According to the study of doping limits (r2SCAN+rVV10, against HSE06's band edges), BaCs₄I₆ [R3̄c] has an n-type Fermi-level pinning position below the conduction band edge of -0.05 eV, a lowest Fermi level attainable by p-type doping, referenced to the VBM of 0.76 eV and a higher of the two doping limits, each measured into the gap from its band edge of 0.76 eV.

According to r2SCAN, B₄O₇Zn [Cmcm] has an energy of the self-trapped hole level above the valence band maximum of 1.69 eV and a hole self-trapping energy of 0.45 eV.